DFT results

Q: What does DD-PBE0 on HSE06 geometries give for a substitutional Fe impurity at the Ga site neighboring a substitutional Cd impurity at the Ga site in wurtzite gallium nitride (charge 0, spin 2, about C1 symmetry, nucleus: Ga with 4 N at 1.93 to 1.95 Å, 3.23 Å from the atom with the most spin) (remark: the isotropic part lacks core polarization)?
A: The isotropic hyperfine parameter a(⁶⁹Ga) is 20.9 MHz and the b(⁶⁹Ga) (axial hf term, A∥ = a + 2b) is 1.94 MHz.

Q: What does DD-PBE0 on HSE06 geometries give for Mg on Ga's site next to Zn on Ga's site in beta-Ga2O3 (space group C2/m) (charge -1, spin 1/2, on the Ga site with 4 O at a mean 1.84 Å and the Ga site with 6 O at a mean 2.00 Å, about C1 symmetry, nucleus: Ga with 4 O at 1.83 to 1.87 Å, 3.36 Å from the atom with the most spin) (remark: the isotropic part lacks core polarization)?
A: The isotropic hyperfine parameter a(⁶⁹Ga) is -13.8 MHz and the b(⁶⁹Ga) (axial hf term, A∥ = a + 2b) is 0.45 MHz.